Q: What does DFT-r2SCAN give for Hf at the coincidence interface of Mo(110) with N-terminated TiN(111) (one solute atom per 0.98 nm², matched at 14:13 surface cells, rotated by 0.8°, TiN strained by 0.2% and -2.7%) (remark: this method missed its lab check; an idealized interface, with no sites tried inside the TiN; the fracture surfaces are metastable)?
A: The change in ideal work of separation per segregant atom, Rice-Wang thermodynamic model, segregant on the TiN fracture surface (negative if embrittling) is -2.32 eV and the change in work of separation per unit area, solute on the TiN fracture surface is -0.38 J m⁻².

Q: What does DFT-r2SCAN give for S at the Cu(111)/β-Si₃N₄(0001) coincidence interface (one solute atom per 0.50 nm², with Si₃N₄ strained -0.3% and -0.3% to fit a 9:1 surface-cell match at 0° rotation) (remark: this method missed its lab check; an idealized interface, with no sites tried inside the Si3N4; the conductor would break within itself first; the fracture surfaces are metastable; holds only for this coverage, as the guest rebuilds the face; includes a transfer of charge that parted faces wouldn't have)?
A: The change in ideal work of separation per segregant atom, Rice-Wang thermodynamic model, segregant on the Si₃N₄ fracture surface (negative if embrittling) is -0.54 eV and the change in work of separation per unit area, solute on the Si₃N₄ fracture surface is -0.17 J m⁻².

Task: estimate the DFT-r2SCAN result for Mn substituting for Ni at the Σ7 (321)[1̄11] symmetric tilt grain boundary in CsCl-type NiAl (solute coverage of one atom per 0.92 nm²) (remark: not checked against measurements).
Answer: change in ideal work of separation per segregant atom, Rice-Wang thermodynamic model, segregant at its most favourable site on either fracture surface (negative if embrittling) -0.15 eV, ΔW_sep (solute at its lowest-energy fracture-surface site) -0.03 J m⁻² and surface segregation energy from a substitutional site in bulk NiAl, solute at its most stable site on either fracture surface (negative if bound) -0.70 eV

Task: estimate the RPBE result for C impurity in the Σ5 (001) twist GB of fcc Ir (solute coverage of one atom per 0.74 nm²) (remark: only its sign in r2SCAN was checked against measurements).
Answer: Rice-Wang change in work of separation per solute atom, solute left in its as-cleaved position (negative if embrittling) -0.68 eV

Task: estimate the RPBE result for interfacial C at coincident Ru(0001)/low-quartz SiO₂(0001) (O-terminated) (one solute atom per 0.82 nm², with SiO₂ strained -0.9% and -0.9% to fit a 13:4 surface-cell match at 13.9° rotation) (remark: the same calculation in r2SCAN missed its lab check; an idealized interface, with no sites tried inside the SiO2; the fracture surfaces are metastable; the bare oxygen-rich face may have a lower form).
Answer: solute-induced change in the work of separation per solute atom in the Rice-Wang model, solute on the Ru side after fracture (negative = embrittling) -0.28 eV

Q: What does DFT-r2SCAN give for Mn segregating to the (213̄1) twin boundary of hexagonal close-packed Ru (solute coverage of one atom per 0.93 nm²) (remark: only its sign was checked against measurements; the host has moments that may be an artifact)?
A: The Rice-Wang change in work of separation per solute atom, solute left in its as-cleaved position (negative if embrittling) is -0.79 eV and the change in work of separation per unit area (solute left in its as-cleaved position) is -0.14 J m⁻².

Q: What does rev-vdW-DF2 give for Hf at the Cu(111)/bilayer graphene coincidence interface (solute coverage of one atom per 0.66 nm², surface unit cells matched 12:13, relative rotation 16.1°, -1.5% and -1.5% strain on graphene) (remark: the same calculation in r2SCAN missed its lab check; an idealized interface, with no sites tried inside the graphene)?
A: The Rice-Wang strengthening energy η per solute atom (η < 0 for embrittlement, solute on the graphene side after separation) is 5.15 eV.

Q: What does RPBE give for the Sb_Si substitutional defect at the (103) symmetric [010]-tilt grain boundary in C11b MoSi₂ (solute coverage of one atom per 0.99 nm²) (remark: not checked against measurements)?
A: The Rice-Wang change in work of separation per solute atom, solute left in its as-cleaved position (negative if embrittling) is -2.12 eV.